Simulation summary

With ωB97M-V//ωB97X-D3(BJ), we obtain for gaseous C6H6N (SMILES [NH]c1ccccc1) (remark: not checked against measurements) an adiabatic electron affinity (AEA) of 1.56 eV. With PBEsol + Kubo-Greenwood, we obtain for randomly placed interstitial H atoms in Ir (space group Fm-3m) (2.9 per 100 lattice sites, atoms at rest, averaged over directions) (remark: not checked against measurements; the extrapolation to zero broadening is over 20% unsure; spin-orbit coupling, which is left out, would probably raise it) an electrical resistivity in the T → 0 limit of 0.71 micro-ohm cm and a residual resistivity per unit defect concentration of 0.25 μΩ cm per % of sites. Calculations on the gas-phase reaction Zr(NEtMe)(OMe)3 → Zr(NHMe)(OMe)3 + C2H4 with transition-state theory on CCSD(T)//PBE0-D3(BJ) (remark: not checked against measurements) yield a log10 of the HPL rate constant k∞ in s⁻¹ at 200 °C of -17.0, a log10 of the HPL rate constant k∞ in s⁻¹ at 300 °C of -11.6 and a log10 of the HPL rate constant k∞ in s⁻¹ at 400 °C of -7.7. With PBEsol on r2SCAN geometries, we obtain for Ge incorporated on the Ni sublattice (GeNi) in nickel monosilicide (NiSi) (space group Pnma) (rich limits set by the pure elements or spontaneous vacancies, ignoring other compounds) (remark: not checked against measurements) a solution energy of Ge under Ni-rich conditions, relative to bulk Ge of 3.38 eV and a solution energy of Ge under Si-rich conditions, relative to bulk Ge of 2.19 eV. With r2SCAN+rVV10, we obtain for GaSe (3 ML, AbbA BccB CaaC stacking) (sites lettered from the bottom, anions in capitals) (remark: not checked against measurements) a valence-band maximum (VBM) energy referenced to the upper vacuum level, at a fraction 0.11 of the path from Γ to K of -5.591 eV, a layer 1 contribution to the VBM (layers counted from the bottom) of 24 %, a layer 2 contribution to the VBM (layers counted from the bottom) of 50 %, a layer 3 contribution to the VBM (layers counted from the bottom) of 26 %, a Γ-valley conduction band edge E$_c$ relative to the vacuum level on the upper side of -3.764 eV and a layer-projected weight of the conduction band minimum (CBM) on layer 1 from the bottom of 31 %. With r2SCAN-D4//PBE0-D3(BJ), we obtain for the gas-phase reaction AgCl(PMe3) → AgCl + PMe3 (remark: not checked against measurements) a bond-breaking enthalpy at 298 K of 198.0 kJ mol⁻¹. Calculations on the reaction CH2CHCHO* + O* → CH2CHCO* + OH* on Rh(111) with harmonic transition-state theory on r2SCAN+rVV10//rev-vdW-DF2 (remark: the same calculation in rev-vdW-DF2 missed its lab check on barriers; the slab's lower magnetic state isn't used) yield a log10 k$_{fwd}$ (s⁻¹ per site, unit coverages) at 200 °C of -2.5, a log10 k$_{fwd}$ (s⁻¹ per site, unit coverages) at 300 °C of 0.3, a log10 k$_{fwd}$ (s⁻¹ per site, unit coverages) at 400 °C of 2.3 and a log10 k$_b$ (s⁻¹ per site, unit coverages) at 300 °C of -0.6. Calculations on the reaction hfac* + HCOOH* → Hhfac* + HCOO* on Cu(111) (Hhfac: hexafluoroacetylacetone (enol), hfac: hexafluoroacetylacetonate) with harmonic transition-state theory on r2SCAN+rVV10//rev-vdW-DF2 (remark: the same calculation in rev-vdW-DF2 missed its lab check on barriers) yield a log10 k$_{fwd}$ (s⁻¹ per site, unit coverages) at 200 °C of 12.8, a log10 k$_{fwd}$ (s⁻¹ per site, unit coverages) at 300 °C of 12.8, a log10 k$_{fwd}$ (s⁻¹ per site, unit coverages) at 400 °C of 12.8 and a log10 k$_b$ (s⁻¹ per site, unit coverages) at 300 °C of 13.1. With r²SCAN, we obtain for P substituting for Al at the coincidence interface of Al3Sc(111) with Ru(0001) (one solute atom per 0.87 nm², matched at 3:13 surface cells, rotated by 16.1°, Ru strained by 2.7% and 2.7%) (remark: this method missed its lab check; an idealized interface, with no sites tried inside the Ru; the conductor would break within itself first) a Rice-Wang change in work of separation per solute atom, solute on the Ru fracture surface (negative if embrittling) of -0.71 eV and a change in ideal work of separation per area, solute remaining on the Ru surface of -0.13 J/m2. Calculations on a surface Si atom (bonded to 3 O, and to O of the adsorbate; 1.5 Å below the adsorbate-free surface's top heavy atom) beside reacted acetone (turned into C4H9O (with CH3 from the slab, on Si)) on non-crystalline SiO$_2$ carrying 4.1 Si-CH$_3$ terminations per nm² of surface (coverage 0.69 per nm²) with r2SCAN+rVV10 (remark: one small patch, and a learned potential made the glass; other products may be lower) yield a shortest Si-O bond distance of 1.62 angstrom, a d$_{max}$(Si–O) of 1.66 angstrom and a d(Si–O_ads) of 1.62 angstrom. Calculations on O interstitial in amorphous In-Ga-Zn-O (In:Ga:Zn = 1:3:2) (at a site where it rests at charge 0 as a peroxide ion, with O bonded to Ga at 1.87 Å, Zn at 2.13 Å, In at 2.46 Å, and O bonded to In at 2.18 Å, In at 2.26 Å) with HSE06 (remark: a learned potential made the glass; not checked against measurements, and a related check on crystals missed; one site in one model) yield a charge-state transition level (2−/0) referenced to the VBM of 1.65 eV. With PBEsol, we obtain for S on a lattice site (SGe) in germanium (Ge) (at the measured lattice, charge +2, Td symmetry) a mean bond length d_S–Ge from the defect S to its 4 nearest Ge atoms (64-atom host supercell, 1×1×1 k-mesh) of 2.516 angstrom. With B2GP-PLYP-D3(BJ)//ωB97X-D3(BJ), we obtain for the gas-phase ion-pair formation e⁻ + MoSF2 → MoSF⁺ + F⁻ + e⁻ (remark: not checked against measurements; spin-contaminated) a thermochemical threshold at 0 K of 10.39 eV. With rev-vdW-DF2, we obtain for the reaction Hf(N(CH3)2)2* → Hf(CH3NCH2)(N(CH3)2)* + H* on Si-terminated HfSi(210) (axes b < c < a) (remark: this method missed its lab check; the barrier may be too low, as DFT didn't follow the whole path) an E$_a$ from the adsorbed reactant of 0.65 eV. With optB88-vdW//rev-vdW-DF2, we obtain for SiCH3(ads) → CH3(ads) + Si(ads) on the W(110) surface (remark: the same calculation in rev-vdW-DF2 missed its lab check) an E$_a$ from the adsorbed reactant of 1.21 eV. With HSE06, we obtain for the C-O pair ($\mathrm{C_{Si}}$–$\mathrm{O_{i}}$) in β-silicon nitride (charge -1, spin 1/2, about C1 symmetry, nucleus: Si with 4 N at 1.71 to 1.75 Å, 1.71 Å from the atom with the most spin) (remark: this charge is never the stable one) a local spin population from Voronoi analysis of 0.008 electrons, a s contribution to the site's PAW-sphere spin magnetisation of -0.004 electrons, a p-projected spin magnetization within the atom's PAW sphere of -0.006 electrons and an atomic d spin population ρ$_d$ (PAW sphere) of 0.010 electrons. With r²SCAN, we obtain for an O atom (bonded to 2 In and 1 Ga; 3.96 Å from the defect) at an O vacancy (charge 0; the missing O was bonded to 2 In and 2 Zn; nearest metals In at 1.6 Å, In at 1.9 Å, Zn at 2.4 Å, Zn at 3.1 Å and Ga at 3.6 Å) in amorphous InGaZnO4 of low density (5.53 g/cm³) (remark: not checked against measurements; a learned potential made the glass; with the core hole its sign may differ) an O 1s binding energy shift in the initial-state approximation, relative to the O mean in the pristine film of 0.13 eV and an O 1s binding energy shift without final-state effects, relative to the same atom in the absence of the defect of -0.12 eV. With r2SCAN+rVV10 + harmonic transition-state theory on rescaled r2SCAN geometries and vibrations, we obtain for H interstitial migration in titanium diboride (TiB$_2$) (space group P6/mmm) (no tunneling, in the fastest direction, within the (001) plane, under 1 bar of H2, as if the solution stayed dilute and no compound formed) (remark: not checked against measurements) a log10 permeability in atoms/(m·s) at 100 °C of -9.7, a log10 permeability in atoms/(m·s) at 400 °C of 2.9 and a log10 permeability in atoms/(m·s) at 800 °C of 8.8. Calculations on the reaction SiH3Cl(g) → SiH3* + Cl* (dissociative adsorption) at two neighbouring top atoms (bare C and bare C) on otherwise H-covered 4H-SiC(000-1) (0.98 nm² cell) with transition-state theory on rev-vdW-DF2//r2SCAN+rVV10 (remark: r2SCAN+rVV10 missed its lab check on barriers; a spin crossing wasn't calculated; its electronic state is in doubt) yield a log10 r (r in s⁻¹ per free site), from the gas phase at 1 Torr and 1100 °C of 1.8, a log10 r (r in s⁻¹ per free site), from the gas phase at 1 Torr and 1350 °C of 2.0 and a log10 r (r in s⁻¹ per free site), from the gas phase at 1 Torr and 1600 °C of 2.2. Calculations on dissociative ionization of gaseous IrCl2Br into IrClBr + Cl⁺ + 2 e⁻ by electron impact with PBE0-D3(BJ)//ωB97X-D3(BJ) (remark: not checked against measurements) yield a thermochemical threshold at 0 K of 15.60 eV. Calculations on an isolated neutral Sr–W atom pair (lowest electronic state found, spin-unrestricted) with scalar-relativistic MP2 (remark: less sure, as one determinant describes the pair poorly; unlike r2SCAN's) yield a number of excess majority-spin electrons at a distance of 2.2 Å of 2. With HSE06 ΔSCF on r2SCAN+rVV10 geometries, we obtain for a Ru atom (bonded to 10 C, and to Al of the surface) of intact adsorbed Ru(EtCp)2 on bare α-Al2O3(0001) (coverage 0.73 per nm²) (remark: not checked against measurements; less sure for a transition metal in a compound) a core-level Ru 3d5/2 binding-energy shift (relative to Ru bonded to 10 C in gaseous Ru(EtCp)2) of 0.66 eV. With ωB97X-D3(BJ), we obtain for gaseous SiMe3(NC4H8) (name: trimethyl(pyrrolidino)silane) a Si–C distance (center to ligand) of 1.870 angstrom, a distance between Si and N of 1.732 angstrom, a smallest angle between two Si–C bonds at the same Si atom of 109 °, a ∠(C–Si–C)_max of 111 °, a θ$_{min}$(C–Si–N) of 108 ° and a maximum C–Si–N valence angle of 112 °. With rev-vdW-DF2, we obtain for Cp adsorbed on Al/Co-terminated CoAl(110) a d(C_ads–Al_surf), shortest of 2.11 angstrom, a d(C_ads–Co_surf), shortest of 2.10 angstrom and a longest C-C bond length in the adsorbate of 1.50 angstrom. Calculations on gaseous InI2 (name: indium diiodide) with ωB97X-D3(BJ) yield an In Hirshfeld charge of 0.35 e, a Hirshfeld charge q(I) per atom of -0.18 e, a Hirshfeld spin population on the In atom of 0.57 and an unpaired spin population on each iodine from Hirshfeld analysis of 0.21. With RPBE//rev-vdW-DF2, we obtain for CH$_3$NH$_2$(ads) → CH$_3$NH(ads) + H(ads) on the Ni(111) surface an E$_a$ from the adsorbed reactant of 1.42 eV and an energy of the activated complex relative to the reactant in the gas phase of 0.96 eV. Calculations on the gas-phase ion-pair formation e⁻ + Mo(C4H6)(CO)3 → Mo(C4H6)(CO)2⁻ + CO⁺ + e⁻ (ligand: butadiene) with r2SCAN-D4//ωB97X-D3(BJ) (remark: not checked against measurements) yield a thermochemical threshold at 0 K of 14.44 eV. With transition-state theory on PBE0-D3(BJ)//ωB97M-V, we obtain for the gas-phase reaction AlCl3 + H2S → AlCl2(SH) + HCl (remark: not checked against measurements; the saddle lies below the separated products; the barrier from the reactants' complex may be much higher) a log10 of the pseudo-first-order rate constant in s⁻¹ at 100 Pa of co-reactant and 200 °C of 3.1, a log10 of the pseudo-first-order rate constant in s⁻¹ at 100 Pa of co-reactant and 300 °C of 3.3 and a log10 of the pseudo-first-order rate constant in s⁻¹ at 100 Pa of co-reactant and 400 °C of 3.2. Calculations on an interstitial Ni atom ($\mathrm{Ni_{i}}$) in ordered In$_{0.125}$Al$_{0.875}$N (space group Cm) (an ordered alloy) with DD-RSH-CAM (remark: a lower state may be missing; this method missed its lab check on levels) yield a ZPL energy for hole capture by the +1 charge state of 3.26 eV, a reorganisation energy λ for hole capture by a centre of charge +1 of 1.69 eV, an average phonon energy ⟨ħω⟩ for hole trapping at a defect of charge +1 of 51 meV, a lower bound to the Huang-Rhys S factor for hole capture at a centre in charge state +1 of 33.3, a classical activation energy for non-radiative capture of a hole by the defect with charge +1 of 0.36 eV and an E$_{em}$ (radiative h⁺ capture, initial charge +1) of 1.57 eV. Calculations on Al replacing Ga, with added F, close to the interface of the a-SiO$_2$/a-InGaZnO$_4$ heterostructure, model no. 2 (2.3 Å into the amorphous InGaZnO4 from interface 1) with HISS (remark: one site in one model; the passivant doesn't stay bonded at the defect; includes a wider rearrangement of the stack; its depth differs with its charge; the same calculation in HSE06 missed its lab check) yield an ε(+1/-1) − E$_{VBM}$, a-InGaZnO$_4$ of 1.62 eV. With PBEsol, we obtain for w-Al$_{0.75}$Sc$_{0.25}$N:La with La at 8.33% of cation sites (stress-free, one quasi-random Al32Sc12La4N48 cell) (remark: the same calculation in r2SCAN+rVV10 missed its lab check) an ordinary component of the high-frequency dielectric tensor, E ⊥ c of 5.78 and an electronic contribution-only relative permittivity ε$_∞$,33, 3 ∥ c of 5.96. With r2SCAN+rVV10 with HSE06 band edges, we obtain for O incorporated on the Se sublattice (OSe) in arsenic selenide (As$_2$Se$_3$) (space group C2/m) (on the 4i site with 3 As neighbours at a mean 2.64 Å, in the growth that favours it most, with chemical potentials relative to the elements of -2.17 eV for O and -0.2 eV for Se) (remark: not checked against measurements) a ΔE$_f$(q = +2) with the Fermi energy at the VBM of 1.24 eV and a ΔE$_f$(q = -1) with the Fermi energy at the VBM of 1.90 eV.